Simulation summary

Nitrogen at the oxygen position in beta-diantimony trioxide (8e (0.15, 0.06, 0.86)) was studied in r2SCAN with HSE06 band edges, where its (0/+1) charge transition level above the VBM equals 0.58 eV, its donor ionization energy (0/+1) equals 2.62 eV, its acceptor ionization energy (−1/0) equals 0.70 eV and its (−1/0) charge transition level below the CBM equals 2.49 eV.
Within r2SCAN+rVV10 with HSE06 band edges, Nd on Hg's site in HgZnSe2 (I-42d) (remark: 4f levels left out) is found to have a (0/+1) charge transition level above the VBM of 1.00 eV and a donor ionization energy (0/+1) of 0.00 eV.
Silver at the silicon position in beta-trisilicon tetranitride (#176) was studied in DD-RSH-CAM, where its (0/+1) charge transition level above the VBM equals 0.65 eV, its donor ionization energy (0/+1) equals 6.26 eV, its acceptor ionization energy (−1/0) equals 1.64 eV, its (−1/0) charge transition level below the CBM equals 5.28 eV, its (−2/−1) charge transition level above the VBM equals 2.47 eV and its (−2/−1) charge transition level below the CBM equals 4.45 eV.
Within r2SCAN with HSE06 band edges, chromium at the magnesium position in post-perovskite magnesium metagermanate (#63) (remark: further charges may be stable) is found to have a (+2/+3) charge transition level above the VBM of 0.49 eV, a (+2/+3) charge transition level below the CBM of 4.24 eV, a (+1/+2) charge transition level above the VBM of 0.98 eV, a (+1/+2) charge transition level below the CBM of 3.75 eV, a (0/+1) charge transition level above the VBM of 3.94 eV and a donor ionization energy (0/+1) of 0.79 eV.